- ScZnCuTl₂Te₄ (R3m), temperature: 300: DFT (r2SCAN) κ_L,c(300 K) from DFT (r2SCAN) + phonon BTE 0.35 W/mK
- Zr₇HfO₁₂S₄ (P2₁): DFT (r2SCAN) magnetic moment 0.00 μB per atom
- Pt₂CuCaO₆ (C2/m): Boltzmann equation in r2SCAN+U wave-like tunneling fraction of the lattice thermal conductivity at 300 K from the Boltzmann transport equation with r2SCAN+U 1.00 %, average frequency-normalised phonon broadening at 300 K from r2SCAN+U Boltzmann transport calculations 0.70 %
- CdAsP (I2₁2₁2₁): hybrid DFT (HSE06) theoretical smallest direct gap 1.76 eV
- Sn₁₆Pt₁₆S₁₅ (R3): DFT (r2SCAN) elastic shear modulus 58 GPa, Young's modulus E 149 GPa
- AlInO₃ (1 0 0) surface (C2/m): DFT (r2SCAN) surface energy γ 0.58 J/m2
- CrSiS₃ (P3̄1m): Boltzmann equation in r2SCAN+rVV10 Wigner coherence term as a fraction of the total lattice thermal conductivity at 300 K (r2SCAN, Boltzmann transport) 0.55 %, average frequency-normalised phonon linewidth at 300 K (Boltzmann transport, r2SCAN) 0.40 %
- VO (Pmmn), temperature: 300, mass of: O, mass: 4.0: Boltzmann equation in r2SCAN+U, with O's mass set to 4 average phonon linewidth-to-frequency ratio at 300 K from the r2SCAN+U Boltzmann transport equation with the mass of one element modified 0.69 %, off-diagonal fraction of the phonon thermal conductivity at 300 K in an r2SCAN+U BTE calculation with the mass of one atomic species changed 0.10 %, relative contribution of four-phonon processes to the scattering of heat-carrying modes at 300 K, from the r²SCAN+U Boltzmann transport equation with the atomic mass of one element modified 11.4 %, phonon mean free path at 50% cumulative lattice thermal conductivity at 300 K (BTE, r2SCAN+U, one element's mass changed) 131.8 nm
- Ba13O12 (Immm): optB86b-vdW E_f -2.62 eV per atom
- Rb₂I₄O₁₁ (P6₃): HSEsol magnetic moment 0.00 μB per atom
- Mo₂MnO₄ (Fd3̄m): r2SCAN+U theoretical smallest direct gap 2.73 eV
- Hf₆O₂N (P3̄1m): DFT (r2SCAN) E_f -1.70 eV per atom
- CuLuO₃ (Pnma): HSE06, on the structure from r2SCAN+U optical permittivity ε_opt 8.97
- Hf₁₂MgLi₃N₁₆ (C2/m): DFT (r2SCAN) K_0 250 GPa
- In₂SrP₂ (P6₃/mmc): r2SCAN+rVV10 magnetic moment 0.00 μB per atom
- GeSbTe (Pnna): HSE06+D3 theoretical smallest direct gap 0.79 eV, D_calc 5.95 g/cm³, E_compound − E_competing phases 90 meV atom⁻¹
- BaPt4Si6P6 (R-3): hybrid DFT (HSE06) theoretical band gap 0.15 eV
- GaFeBi₂O₆ (R3): r2SCAN+U elastic shear modulus 40 GPa, Young's modulus E 107 GPa
- CrNi₆O₈ (Immm): r2SCAN+U+rVV10 D_calc 6.26 g/cm³, E_compound − E_competing phases 80 meV atom⁻¹, N(E_F) 0.02 per eV per atom
- ZnCd₂LaP₃ (Cmcm): r2SCAN+rVV10 cell volume per atom 22.8 Å3/atom
- Ge₂Po₂Te₃ (R3̄m): r2SCAN+D4 magnetic moment 0.00 μB per atom
- SrBaF₄ (I4₁/amd): DFT (r2SCAN) elastic shear modulus 29 GPa, Young's modulus E 77 GPa
- SnCa₃I₂ (P3₁12): r2SCAN+rVV10 magnetic moment 0.00 μB per atom
- Ta₂CrZn₂O₈ (P1̄): r2SCAN+U mean free path at which the normalized cumulative κ_ph reaches 0.5 at 300 K in r²SCAN+U BTE calculations 37.0 nm, four-phonon scattering fraction for heat-carrying modes at 300 K from the Boltzmann transport equation with r2SCAN+U 8.0 %
- HfS₂ (P3̄m1), temperature: 300: Boltzmann equation in PET-MAD, on a structure that the potential relaxed and DFT didn't mean lattice thermal conductivity κ_L at 300 K (BTE, machine learning potential) 11.21 W/mK, lattice thermal conductivity (LTC) along the highest-LTC direction, MLFF-based BTE, 300 K 16.47 W/mK, smallest principal value of the MLIP-based BTE lattice thermal conductivity tensor at 300 K 0.69 W/mK, ratio of maximum to minimum directional lattice thermal conductivity at 300 K from the Boltzmann transport equation with a machine learning interatomic potential 23.76, Tr(κ_L)/3 of the isotope-pure crystal at 300 K from the phonon Boltzmann equation with an ML interatomic potential 11.29 W/mK, phonon ⟨Γ/ω⟩ at 300 K (MLIP, BTE) 2.40 %
- Bi2(CO3)3 (Cm): hybrid DFT (HSE06) theoretical band gap 4.35 eV
- RhPt (P2/m): DFT-PBEsol elastic shear modulus 105 GPa, Young's modulus E 282 GPa
- Cu₂CaSi₂ (1 0 3) surface (I4/mmm): DFT (r2SCAN) E_vac − E_F 3.90 eV
- ZnMgSi₂P₄ (C2): an optimally tuned hybrid (PBE-based, with a spin-orbit correction) excess of the minimum direct energy gap over E_g as predicted by the optimally tuned hybrid 0.00 eV
- Ga₄In₈Bi₄O₂₁ (Cm), wavelength: 633, thickness: 10: DFT (r2SCAN) smallest principal plasma frequency ħω_p 0.14 eV, principal plasma energy ratio ħω_p,mid/ħω_p,max 1, spectral width of the transparent region above the lowest plasmon frequency 0.24 eV, optical reflectance for 633 nm light 7 %, negative of the ratio of the real to the imaginary part of the permittivity at 633 nm 0.00, L* 46
- Hg2WO4 (C2/c), temperature: 600, bands: hse06, carriers: holes, doping: 19: phonons at Γ and the response to a field (r2SCAN+U) static dielectric constant ε_s (AMSET input) 16.0, effective polar-optical-phonon (POP) energy 32 meV
- AlNiTa (F4̄3m): DFT (r2SCAN) magnetic moment 0.00 μB per atom